Relaxed structures from a DFT study of these cases:
- an O vacancy with added S near the interface of amorphous HfO2 on amorphous Al2O3
- an O vacancy near the interface of amorphous HfO2 on amorphous Al2O3

They can include metastable forms and reference structures, such as a clean host or a free molecule. Learned potentials proposed many of the starting structures, and made any amorphous part.

A periodic cell (Al52Hf40O157S), relaxed in r2SCAN:
250
Lattice="11 0 0 0 11 0 0 0 23.3476" pbc="T T T"
Al 7.798 5.753 0.005
Al 3.32 7.169 0.034
O 0.755 4.523 0.156
Hf 0.059 6.564 0.271
Hf 1.205 9.508 0.32
O 2.431 0.181 0.525
Hf 4.703 2.296 0.451
O 9.668 3.107 0.511
O 3.764 5.461 0.545
O 7.104 7.263 0.653
Hf 8.174 1.86 0.801
Hf 4.508 10 0.981
Hf 8.051 8.957 1.06
O 1.744 7.627 1.193
O 10.027 8.232 1.152
O 4.422 7.838 1.345
O 8.586 -0.001 1.461
O 7.486 4.995 1.609
O 0.978 1.952 1.664
Hf 5.379 5.836 1.849
O 6.31 9.833 1.794
O 4.418 1.139 2.015
O 5.072 3.763 1.963
O 10.188 5.648 2.026
Hf 0.052 3.774 2.145
O 0.861 9.908 2.325
O 7.063 1.791 2.629
Hf 2.335 0.736 2.733
O 3.421 9.941 2.673
O 1.644 4.444 3.008
Hf 2.884 8.014 3.103
Hf 10.64 8.41 3.133
O 8.437 9.069 3.155
O 3.906 6.306 3.345
Hf 7.365 10.908 3.349
Hf 8.445 5.303 3.355
O 9.527 3.497 3.528
O 6.583 6.491 3.493
Hf 5.279 2.639 3.677
O 1.139 7.237 3.721
O 3.447 1.86 4.103
O 9.424 7.02 4.168
O 7.066 4.004 4.341
O 1.229 0.88 4.406
O 8.929 0.572 4.485
O 4.496 4.258 4.588
Hf 2.594 5.143 4.561
Hf 7.465 7.985 4.732
O 6.317 9.775 4.692
Hf 8.359 2.527 5.039
O 3.205 8.493 5.012
O 10.754 9.201 4.982
O 6.431 1.602 5.195
Hf 10.736 0.159 5.466
O 1.86 3.53 5.524
Hf 5.75 5.593 5.554
O 7.775 6.074 5.677
O 5.735 7.598 5.857
O 1.417 6.107 6.042
Hf 10.606 7.228 6.04
Hf 4.636 9.333 6.03
O 4.166 0.299 6.063
Hf 2.597 1.637 6.053
O 10.112 5.142 6.081
O 10.263 2.108 6.153
O 8.525 8.698 6.217
O 3.87 5.683 6.663
O 1.389 0.06 6.797
O 4.265 2.817 6.832
O 8.14 3.227 6.888
Hf 0.674 4.197 7.01
Hf 5.59 1.318 7.284
O 0.945 8.266 7.31
O 6.319 5.024 7.43
Hf 8.45 5.163 7.424
O 9.87 10.718 7.401
O 7.663 0.939 7.646
Hf 7.892 9.94 7.579
Hf 2.582 7.045 7.681
O 5.857 10.192 7.667
O 1.604 2.487 7.81
O 9.612 6.995 7.783
O 3.715 8.765 7.864
Hf 9.425 1.86 8.075
Hf 4.636 4.232 8.246
Hf 0.617 10.01 8.346
O 10.118 3.86 8.388
O 1.505 5.415 8.417
O 3.851 0.89 8.599
O 5.823 2.709 8.978
O 4.138 5.947 9.344
O 8.37 9.333 9.34
O 10.99 0.905 9.367
O 8.428 5.524 9.451
Hf 4.279 10.084 9.465
Hf 2.178 1.723 9.619
O 3.209 3.562 9.638
O 2.094 10.444 9.704
Hf 9.401 7.403 9.8
O 2.269 7.39 9.912
O 10.974 8.757 9.875
O 8.885 2.29 9.993
O 5.714 8.563 9.997
Hf 2.242 5.272 10.293
O 5.85 0.107 10.394
Hf 9.649 4.15 10.443
O 0.795 3.888 10.584
Hf 4.427 7.31 10.857
Hf 5.471 2.181 10.957
O 10.495 6.192 11.012
Hf 7.194 9.701 11.041
O 3.638 1.432 11.206
Hf 10.178 0.96 11.305
O 8.159 7.833 11.291
Hf 1.469 8.999 11.327
O 3.577 9.121 11.256
O 1.231 1.559 11.623
O 5.029 3.946 11.672
O 8.318 0.251 11.768
O 3.087 6.059 12.031
O 10.105 2.839 12.135
O 10.977 10.193 12.055
S 8.058 4.923 12.247
Al 0.806 3.321 12.28
O 5.76 6.717 12.265
Al 2.691 1.262 12.733
O 6.502 1.877 12.722
Al 10.553 6.441 12.811
O 0.978 7.601 12.824
Al 5.479 5.064 12.891
Al 7.461 7.319 12.868
O 6.87 9.132 12.961
O 0.577 4.957 13.164
O 2.109 10.449 13.207
Al 8.089 1.144 13.384
O 2.196 3.023 13.367
Al 2.406 6.733 13.544
O 4.176 0.7 13.67
O 9.877 0.722 13.679
O 9.115 7.101 13.744
Al 0.348 10.636 13.87
O 3.451 8.129 13.991
Al 5.626 1.484 14.244
O 6.306 4.144 14.235
Al 3.567 10.004 14.247
Al 8.043 4.155 14.288
O 4.444 5.61 14.365
O 8.57 2.548 14.476
O 6.98 0.35 14.618
Al 1.52 4.151 14.699
O 6.685 7.287 14.694
Al 6.807 9.569 14.678
O 0.946 1.19 14.877
Al 4.843 7.399 14.9
Al 10.274 2.033 14.96
O 2.006 5.883 15.087
O 5.113 9.427 15.236
O 10.854 9.606 15.227
O 10.86 3.742 15.366
Al 5.08 4.312 15.454
Al 8.382 7.244 15.55
O 8.224 9.119 15.648
O 5.085 2.484 15.679
O 8.446 5.136 15.736
O 3.123 10.806 15.799
Al 2.287 1.369 16.012
O 2.494 3.272 15.986
O 10.061 6.992 16.23
O 9.754 1.141 16.396
Al 10.298 5.146 16.44
Al 9.296 10.359 16.399
Al 0.075 8.41 16.514
O 4.268 7.131 16.571
Al 2.37 6.262 16.838
O 5.783 4.839 16.994
Al 4.334 10.203 17.011
O 1.646 7.895 17.19
O 0.809 5.43 17.347
Al 5.567 2.216 17.401
O 7.267 2.854 17.439
Al 7.607 4.878 17.371
O 7.424 6.923 17.378
Al 8.566 1.663 17.57
O 8.008 10.995 17.606
O 5.376 0.522 17.687
O 2.538 1.561 17.731
Al 5.657 7.431 17.665
O 10.332 9.616 17.654
Al 2.524 3.394 17.809
O 5.532 9.144 17.855
O 9.582 4.456 17.956
O 3.218 5.13 17.981
O 2.958 10.045 18.212
O 4.432 3.095 18.535
Al 4.912 4.915 18.582
Al 6.711 10.303 18.575
Al 2.108 8.644 18.721
O 1.145 3.505 18.964
Al 0.167 5.028 19.031
Al 2.696 0.497 19.245
O 9.189 2.055 19.151
O 7.603 5.136 19.159
O 5.348 6.568 19.156
Al 10.683 10.348 19.229
Al 7.996 7.012 19.256
O 7.56 8.884 19.401
O 0.855 0.612 19.508
O 9.706 6.959 19.53
Al 8.798 3.839 19.586
O 0.695 8.994 19.719
O 1.1 6.251 19.979
O 3.067 7.898 19.958
O 6.71 0.4 20.115
Al 0.967 2.263 20.201
O 2.72 1.957 20.325
Al 3.94 3.184 20.448
O 5.316 4.456 20.351
O 9.451 10.761 20.394
Al 8.265 1.264 20.515
Al 10.998 7.565 20.485
O 3.794 10.634 20.532
O 10.243 4.251 20.552
O 7.797 3.015 20.828
Al 2.682 6.301 20.794
Al 5.76 6.131 20.996
O 7.275 7.053 21.005
O 2.945 4.522 21.142
Al 7.253 8.799 21.136
Al 3.994 8.879 21.147
Al 5.292 0.304 21.27
O 5.063 2.243 21.453
O 5.663 9.386 21.566
Al 6.383 3.508 21.653
O 4.336 6.97 21.732
O 0.468 2.423 21.911
Al 9.551 10.646 22.141
O 0.091 8.111 22.197
O 8.504 1.043 22.305
Al 10.382 3.895 22.346
O 6.442 5.125 22.412
O 1.948 6.365 22.448
O 8.379 9.336 22.419
O 9.459 5.573 22.734
O 3.124 8.975 22.785
Al 2.508 4.576 22.923
O 0.093 10.973 22.882
O 5.186 0.403 23.052
O 2.833 2.812 23.248
Al 1.351 1.566 23.274
O 6.627 2.752 23.309

A periodic cell (Al52Hf40O157S, charge +1, net moment 1 μB), relaxed in r2SCAN:
250
Lattice="11 0 0 0 11 0 0 0 23.3476" pbc="T T T"
Al 7.76 5.752 0.015
Al 3.287 7.176 0.055
O 0.717 4.535 0.159
Hf 0.024 6.584 0.239
Hf 1.166 9.523 0.349
O 2.388 0.196 0.547
Hf 4.663 2.292 0.451
O 9.631 3.119 0.526
O 3.729 5.468 0.561
O 7.081 7.268 0.664
Hf 8.151 1.851 0.784
Hf 8.034 8.968 1.031
Hf 4.488 10.004 0.996
O 10.024 8.271 1.12
O 1.682 7.628 1.242
O 4.391 7.843 1.363
O 8.57 0.004 1.476
O 7.461 4.994 1.617
O 0.939 1.964 1.673
O 6.303 9.839 1.773
Hf 5.358 5.845 1.853
O 4.404 1.132 2.018
O 5.047 3.764 1.969
O 10.174 5.693 2.038
Hf 0.028 3.795 2.139
O 0.826 9.911 2.359
O 7.059 1.79 2.64
Hf 2.315 0.748 2.734
O 3.385 9.944 2.677
O 1.639 4.448 2.989
Hf 2.853 8.026 3.129
Hf 10.612 8.371 3.109
O 8.441 9.054 3.137
Hf 7.38 10.902 3.33
Hf 8.425 5.314 3.356
O 3.886 6.321 3.354
O 9.525 3.523 3.548
O 6.563 6.483 3.5
Hf 5.289 2.642 3.666
O 1.115 7.226 3.824
O 3.455 1.867 4.102
O 9.414 7.027 4.196
O 7.059 3.998 4.349
O 1.234 0.889 4.42
O 8.937 0.574 4.492
Hf 2.607 5.122 4.528
O 4.497 4.261 4.588
O 6.273 9.764 4.623
Hf 7.458 7.993 4.726
Hf 8.37 2.531 5.044
O 3.209 8.526 5.022
O 10.753 9.179 4.987
O 6.45 1.614 5.229
Hf 10.741 0.134 5.459
O 1.865 3.52 5.509
Hf 5.753 5.58 5.576
O 7.78 6.068 5.661
O 5.729 7.585 5.853
Hf 2.621 1.636 6.039
Hf 10.763 7.227 5.996
Hf 4.667 9.343 6.01
O 4.194 0.313 6.068
O 10.187 5.177 6.082
O 1.519 6.08 6.093
O 10.28 2.083 6.184
O 8.432 8.781 6.212
O 3.921 5.654 6.716
O 1.431 0.06 6.791
O 4.292 2.842 6.873
O 8.187 3.263 6.884
Hf 0.749 4.218 7.015
Hf 5.637 1.343 7.261
O 1.043 8.239 7.349
Hf 8.488 5.213 7.367
O 9.922 10.7 7.4
O 6.357 5.04 7.464
Hf 7.935 9.973 7.631
O 7.727 0.976 7.705
Hf 2.692 6.994 7.746
O 9.658 7.071 7.74
O 5.901 10.213 7.652
O 1.653 2.505 7.814
O 3.789 8.736 7.897
Hf 9.501 1.858 8.079
O 10.156 3.873 8.341
Hf 4.697 4.226 8.312
Hf 0.704 10.002 8.336
O 1.512 5.425 8.497
O 3.932 0.883 8.597
O 5.885 2.688 8.973
O 0.039 0.883 9.33
O 4.12 5.978 9.32
O 8.484 5.585 9.417
O 8.493 9.384 9.391
Hf 4.388 10.079 9.441
Hf 2.298 1.719 9.588
O 3.188 3.611 9.714
O 2.187 10.421 9.693
Hf 9.499 7.483 9.754
O 0.063 8.804 9.939
O 5.829 8.535 9.994
O 9.065 2.36 10.142
O 2.343 7.366 10.089
Hf 9.718 4.267 10.291
O 6.01 0.08 10.352
Hf 2.171 5.268 10.39
O 0.713 3.772 10.655
Hf 4.513 7.309 10.833
O 10.671 6.166 10.865
Hf 5.636 2.129 10.969
Hf 7.3 9.685 11.071
O 3.797 1.429 11.195
O 3.708 9.133 11.238
Hf 10.3 0.895 11.279
O 8.233 7.797 11.27
Hf 1.599 9.041 11.377
O 1.388 1.491 11.494
O 5.314 3.965 11.526
O 8.461 0.218 11.884
O 3.385 5.854 12.105
O 5.885 6.668 12.24
O 10.988 10.223 12.163
Al 0.884 3.132 12.327
S 8.466 4.939 12.41
Al 2.801 1.181 12.686
Al 10.779 6.33 12.677
O 1.191 7.454 12.683
O 6.552 1.789 12.774
O 10.403 2.25 12.793
Al 5.187 5.121 12.804
Al 7.508 7.309 12.864
O 0.758 4.848 13.041
O 6.97 9.105 12.99
O 2.188 10.403 13.121
O 2.29 2.889 13.392
Al 8.099 0.959 13.524
O 9.266 6.889 13.505
Al 2.566 6.643 13.577
O 4.226 0.619 13.672
O 3.533 8.095 13.942
Al 0.356 10.491 13.965
O 6.275 4.242 14.081
Al 5.624 1.443 14.274
Al 3.577 9.958 14.253
O 9.577 0.149 14.402
Al 7.984 4.069 14.366
O 4.409 5.657 14.423
O 8.499 2.446 14.496
O 6.896 0.28 14.718
Al 1.511 4.093 14.694
O 6.751 7.292 14.726
Al 6.811 9.505 14.718
O 0.878 1.061 14.857
Al 10.254 2.008 14.895
O 0.395 9.098 14.945
Al 4.869 7.44 14.97
O 1.981 5.827 15.081
O 10.8 3.783 15.266
O 5.117 9.354 15.263
Al 5.16 4.355 15.424
O 5.133 2.543 15.652
O 8.231 9.119 15.717
O 8.343 5.067 15.801
O 3.124 10.789 15.789
Al 8.21 7.299 15.892
Al 2.191 1.297 16.025
O 2.376 3.176 15.995
Al 9.201 10.613 16.235
O 9.933 6.969 16.26
Al 10.217 5.107 16.425
Al 0.064 8.364 16.438
O 9.851 1.395 16.542
O 4.248 7.147 16.608
Al 2.278 6.216 16.842
O 5.765 4.84 17.012
Al 4.288 10.221 17.053
O 1.591 7.823 17.23
O 0.719 5.396 17.331
Al 5.529 2.233 17.404
Al 7.575 4.757 17.446
O 10.372 9.782 17.376
O 7.226 2.871 17.519
O 7.319 6.978 17.463
O 8.008 0.107 17.585
O 5.356 0.541 17.662
O 2.503 1.512 17.74
Al 8.611 1.779 17.653
Al 2.466 3.341 17.807
Al 5.553 7.473 17.758
O 3.155 5.086 17.936
O 5.495 9.185 17.911
O 9.506 4.418 17.97
O 2.91 10.029 18.223
O 4.379 3.084 18.537
Al 4.835 4.907 18.576
Al 6.718 10.354 18.556
Al 2.039 8.632 18.712
O 1.09 3.493 18.963
Al 0.125 5.026 19.033
Al 10.603 10.384 19.071
O 7.556 5.152 19.201
O 5.225 6.557 19.194
Al 2.634 0.482 19.266
O 9.191 2.105 19.254
Al 7.952 7.018 19.291
O 7.555 8.916 19.394
O 0.798 0.599 19.5
O 9.659 6.923 19.517
O 0.55 8.99 19.583
Al 8.764 3.878 19.67
O 1.064 6.261 19.966
O 2.966 7.944 20.011
O 6.674 0.427 20.114
Al 0.895 2.248 20.196
O 2.655 1.961 20.331
O 9.41 10.759 20.323
O 5.269 4.448 20.356
Al 10.946 7.58 20.444
Al 8.23 1.279 20.543
Al 3.878 3.185 20.461
O 3.739 10.648 20.549
O 10.223 4.295 20.581
Al 2.627 6.324 20.814
O 7.763 3.036 20.89
Al 5.694 6.132 21.009
O 7.197 7.079 20.995
Al 7.206 8.829 21.121
O 2.899 4.541 21.154
Al 3.937 8.902 21.172
Al 5.247 0.315 21.267
O 5.008 2.249 21.466
O 5.617 9.404 21.558
Al 6.323 3.519 21.668
O 4.284 6.987 21.748
O 0.417 2.425 21.916
Al 9.56 10.617 22.064
O 0.062 8.125 22.155
O 8.509 1.016 22.304
Al 10.35 3.901 22.359
O 6.389 5.138 22.427
O 8.358 9.337 22.391
O 1.907 6.382 22.472
O 9.416 5.582 22.746
O 3.083 8.984 22.822
Al 2.474 4.585 22.937
O 0.074 10.966 22.859
O 5.142 0.403 23.05
Al 1.31 1.574 23.276
O 6.589 2.743 23.317
O 2.792 2.82 23.256

A periodic cell (Al52Hf40O157S, charge +1, net moment 1 μB), relaxed in r2SCAN:
250
Lattice="11 0 0 0 11 0 0 0 23.3476" pbc="T T T"
Al 7.788 5.731 0.004
Al 3.305 7.162 0.038
O 0.746 4.511 0.152
Hf 0.051 6.554 0.261
Hf 1.196 9.499 0.329
Hf 4.692 2.282 0.447
O 2.424 0.169 0.534
O 9.661 3.094 0.516
O 3.757 5.454 0.544
O 7.094 7.242 0.653
Hf 8.168 1.845 0.803
Hf 4.506 9.989 0.989
O 10.032 8.227 1.146
Hf 8.047 8.936 1.064
O 1.733 7.613 1.197
O 4.413 7.834 1.342
O 8.583 10.981 1.461
O 7.486 4.975 1.608
O 0.97 1.938 1.665
Hf 5.378 5.824 1.839
O 6.31 9.817 1.797
O 4.421 1.127 2.014
O 5.071 3.75 1.951
O 10.188 5.644 2.024
Hf 0.052 3.762 2.139
O 0.87 9.888 2.337
O 7.073 1.777 2.636
Hf 2.337 0.726 2.734
O 3.43 9.934 2.692
O 1.658 4.424 2.985
Hf 2.89 8.007 3.108
Hf 10.653 8.37 3.126
O 8.447 9.047 3.154
O 3.916 6.3 3.333
Hf 7.379 10.891 3.344
Hf 8.45 5.289 3.35
O 9.537 3.492 3.537
O 6.591 6.475 3.495
Hf 5.287 2.628 3.663
O 1.157 7.203 3.728
O 3.457 1.851 4.101
O 9.439 7.001 4.175
O 7.073 3.99 4.343
O 1.242 0.868 4.412
O 8.941 0.554 4.486
Hf 2.605 5.129 4.531
O 4.508 4.251 4.565
Hf 7.481 7.968 4.731
O 6.332 9.759 4.695
Hf 8.374 2.511 5.036
O 3.22 8.452 5.034
O 10.782 9.174 4.977
O 6.438 1.595 5.193
Hf 10.75 0.132 5.46
O 1.867 3.521 5.511
Hf 5.774 5.574 5.537
O 7.797 6.053 5.675
O 5.755 7.58 5.862
Hf 2.611 1.628 6.045
O 1.447 6.095 6.039
Hf 10.627 7.228 6.048
Hf 4.658 9.32 6.021
O 4.175 0.284 6.061
O 10.276 2.085 6.148
O 10.139 5.149 6.11
O 8.552 8.685 6.21
O 3.891 5.657 6.633
O 1.409 0.052 6.801
O 4.286 2.821 6.818
O 8.166 3.225 6.886
Hf 0.712 4.202 7.003
Hf 5.62 1.315 7.24
O 0.97 8.24 7.331
O 6.341 5.039 7.439
Hf 8.464 5.154 7.431
O 9.899 10.693 7.401
O 7.695 0.917 7.598
Hf 2.641 7.005 7.632
Hf 7.915 9.919 7.572
O 5.872 10.187 7.662
O 1.638 2.493 7.81
O 9.607 7 7.795
O 3.727 8.746 7.87
Hf 9.449 1.831 8.057
Hf 4.667 4.221 8.238
Hf 0.656 9.996 8.347
O 10.169 3.825 8.377
O 1.516 5.444 8.432
O 3.872 0.907 8.6
O 5.867 2.683 8.918
O 4.092 5.993 9.263
O 8.43 9.341 9.338
O 0.004 0.89 9.369
Hf 4.313 10.101 9.426
O 8.49 5.479 9.482
Hf 2.206 1.751 9.62
O 3.256 3.593 9.643
O 2.132 10.442 9.71
Hf 9.468 7.391 9.794
O 5.762 8.551 9.948
O 0.03 8.745 9.9
O 8.882 2.288 9.977
O 2.316 7.378 10.098
Hf 2.236 5.276 10.299
O 5.892 0.095 10.372
Hf 9.739 4.096 10.39
O 0.883 3.759 10.528
Hf 4.462 7.339 10.798
Hf 5.538 2.174 10.897
O 10.671 6.121 10.902
Hf 7.233 9.684 11.009
O 3.686 1.493 11.208
Hf 10.203 0.908 11.298
O 8.18 7.806 11.252
Hf 1.544 9.014 11.35
O 3.661 9.158 11.254
O 5.272 4.009 11.495
O 1.268 1.48 11.633
O 8.327 0.248 11.748
O 10.154 2.807 12.099
O 3.337 5.872 12.091
O 10.98 10.151 12.092
Al 0.88 3.221 12.247
O 5.795 6.725 12.232
S 8.332 5.085 12.371
Al 2.749 1.215 12.72
O 6.518 1.896 12.703
Al 10.756 6.353 12.695
Al 5.138 5.154 12.78
Al 7.455 7.319 12.84
O 1.149 7.506 12.782
O 6.937 9.117 12.956
O 0.724 4.872 13.068
O 2.127 10.429 13.219
Al 8.093 1.157 13.352
O 2.259 2.945 13.375
O 9.251 6.95 13.531
O 4.229 0.637 13.642
Al 2.565 6.653 13.581
O 9.864 0.738 13.67
Al 0.343 10.64 13.878
O 3.509 8.128 13.982
O 6.219 4.265 14.068
Al 5.642 1.477 14.213
Al 3.595 9.988 14.247
Al 7.94 4.176 14.313
O 8.524 2.581 14.447
O 4.356 5.676 14.408
O 7.002 0.359 14.597
Al 1.521 4.106 14.682
O 6.73 7.254 14.686
Al 6.833 9.594 14.656
O 0.909 1.177 14.893
Al 10.237 2.049 14.942
Al 4.884 7.461 14.95
O 1.955 5.853 15.09
O 5.157 9.407 15.241
O 10.819 9.596 15.214
O 10.828 3.767 15.309
Al 5.102 4.354 15.406
O 5.126 2.528 15.618
O 8.207 9.107 15.665
O 8.357 5.133 15.768
Al 8.217 7.249 15.8
O 3.14 10.807 15.787
Al 2.251 1.344 16.02
O 2.455 3.236 15.989
O 9.969 6.993 16.209
O 9.714 1.155 16.377
Al 10.246 5.137 16.421
Al 9.285 10.367 16.395
Al 0.03 8.396 16.5
O 4.274 7.166 16.595
Al 2.296 6.239 16.837
O 5.776 4.824 16.98
Al 4.308 10.228 17.046
O 1.606 7.884 17.172
O 0.733 5.444 17.345
Al 5.534 2.231 17.366
O 7.246 2.835 17.436
Al 7.592 4.741 17.401
O 7.357 6.984 17.427
Al 8.553 1.651 17.584
O 10.313 9.614 17.645
O 7.996 10.984 17.61
O 5.365 0.545 17.659
O 2.522 1.536 17.734
Al 5.596 7.471 17.739
Al 2.514 3.366 17.81
O 9.533 4.4 17.925
O 3.182 5.123 17.946
O 5.488 9.178 17.921
O 2.916 10.04 18.207
O 4.4 3.096 18.508
Al 4.874 4.912 18.564
Al 6.712 10.304 18.6
Al 2.078 8.629 18.71
O 1.122 3.5 18.945
Al 0.143 5.027 19.033
O 9.17 2.041 19.162
O 7.59 5.121 19.155
O 5.303 6.547 19.178
Al 10.662 10.339 19.229
Al 2.665 0.485 19.257
Al 7.981 6.993 19.276
O 7.556 8.873 19.417
O 0.829 0.608 19.512
O 9.7 6.91 19.509
Al 8.791 3.824 19.606
O 0.664 8.977 19.706
O 1.094 6.243 19.969
O 3.047 7.897 19.95
O 6.694 0.401 20.116
Al 0.944 2.265 20.196
O 2.698 1.961 20.314
O 5.308 4.432 20.337
O 9.432 10.746 20.396
Al 8.254 1.25 20.531
Al 3.925 3.177 20.452
O 10.24 4.239 20.546
Al 10.979 7.546 20.477
O 3.772 10.63 20.53
O 7.794 3.007 20.845
Al 2.67 6.3 20.797
Al 5.733 6.108 21.006
O 7.252 7.031 21.004
O 2.936 4.52 21.139
Al 7.234 8.78 21.149
Al 3.971 8.874 21.147
Al 5.273 0.293 21.271
O 5.046 2.229 21.451
O 5.643 9.377 21.554
Al 6.368 3.49 21.656
O 4.316 6.963 21.73
O 0.453 2.412 21.91
Al 9.543 10.624 22.144
O 0.067 8.092 22.184
O 8.496 1.022 22.311
Al 10.372 3.881 22.351
O 6.419 5.107 22.417
O 1.934 6.357 22.448
O 8.366 9.316 22.423
O 9.447 5.554 22.728
O 3.107 8.966 22.785
Al 2.5 4.567 22.924
O 0.087 10.958 22.879
O 5.175 0.386 23.05
O 2.821 2.801 23.241
Al 1.339 1.553 23.274
O 6.619 2.729 23.307
